DFT results

GGA-PBEsol run on Mg3Y2Co2 (C2/m) finished: volume = 20 Å3/atom
GGA-PBEsol run on RbTiBr3 (P63/mmc), -2.4% (11-20) biaxial strain finished: volume = 28 Å3/atom
rev-vdW-DF2 run on CuZnInO3 (P3m1) finished: volume = 11 Å3/atom
r²SCAN run on ordered Cs0.5Rb1.5CuSn (Pm) finished: volume = 40 Å3/atom
r²SCAN run on W3TaB4 (Amm2), +1% biaxial strain in the (100) plane finished: volume = 11 Å3/atom
TPSS run on SrAuP (P63/mmc) finished: volume = 23 Å3/atom
MACE-MPA-0 (machine-learned potential) run on Ca5CrSe6 (C2/m) finished: volume = 25 Å3/atom
r²SCAN run on Ta5W2 (I4/mmm) finished: volume = 17 Å3/atom
r²SCAN run on HfPtGe (Pnma) finished: volume = 17 Å3/atom
r2SCAN-L run on Co2AgCuAl6 (P3m1), at p = 12 GPa finished: volume = 14 Å3/atom
r²SCAN run on RaSr4O5 (C2/m) finished: volume = 18 Å3/atom
rVV10 run on YPdAl5 (P4/mmm), +0.5% uniaxial strain along [100] finished: volume = 19 Å3/atom